{"compound": "monoclinic lutetium(III) oxide", "system": "neutral interstitial Li atom (Li_i), 30-atom host supercell, Lu-rich regime", "method": "PBEsol", "formation energy E_f [eV]": 1.90}
{"compound": "calcium gold copper germanide (Ca2AuCu3Ge4)", "space_group": "P-4m2, #115", "system": "neutral Ca vacancy (V_Ca), 30-atom cell, chemical potentials of the pure elements", "method": "r2SCAN+SOC", "remark": "doubtful: it includes the strain energy of another functional's geometry", "formation energy E_f [eV]": 3.68}